{"compound": "Pt₃SSe₂Te₃", "space_group": "No. 8", "system": "ultrathin sheet, 1 ML", "method": "hybrid DFT (HSE06)", "calculated Eg^dir [eV]": 1.608}
{"compound": "ordered MgGa₀.₅In₁.₅O₄", "space_group": "No. 160", "method": "BEEF-vdW", "electron effective mass [m_0]": 0.23}